DFT results

Compound  Space group  System  Functional  Remark  Result
amorphous indium gallium zinc oxide with an atomic ratio of In:Ga:Zn = 2:1:1  -  O atom (bonded to 3 In and 1 Zn; 3.38 Å from the defect) at interstitial H (charge -1; as a hydroxyl; nearest metals Zn at 2.5 Å, Ga at 2.8 Å, In at 2.8 Å, In at 3.0 Å and In at 3.0 Å)  HSE06 on r2SCAN geometries  such values missed their lab check; a learned potential made the glass; it may ionize in a larger cell; metals trap two of the electrons, and in HSE06 such forms are almost never as stable as charge +1  ¹⁷O NMR quadrupolar coupling parameter C_Q -2.62 MHz
amorphous indium gallium zinc oxide with an atomic ratio of In:Ga:Zn = 2:1:3  -  Zn atom (bonded to 4 O; 3.38 Å from the defect) at an O vacancy holding one H (charge +1; as H on metal; the missing O was bonded to 2 In, 1 Ga and 1 Zn; nearest metals In at 2.1 Å, In at 2.3 Å, Ga at 2.3 Å, Zn at 3.0 Å and Zn at 3.4 Å)  r2SCAN  not checked against measurements; a learned potential made the glass; without the cell's charged background, about 0.2 eV higher per unit of positive charge; with the core hole its sign may differ  initial-state Zn 1s core-level binding energy shift relative to the Zn average in the defect-free film 0.10 eV; defect-induced initial-state shift in the Zn 1s binding energy of the same atom -0.01 eV
zircon (ZrSiO4)  -  Vac_{Zr} defect, charge -2, atom: O with 1 O at 1.49 Å, 1 Si at 1.71 Å and 1 Zr at 2.38 Å, 2.3 Å from the defect  r2SCAN ΔSCF  such values missed their lab check  initial-state O 1s binding-energy shift with respect to the pristine crystal 2.05 eV
ZrSi  Cmcm, orthorhombic  Vac_{Zr} defect  r2SCAN  not checked against measurements; a lower path may exist  migration volume along c 6.1 Å³; attempt frequency ν* along the c axis (Vineyard) 25 THz; absolute value of the imaginary vibrational frequency at the transition state for the jump along the c axis 2.7 THz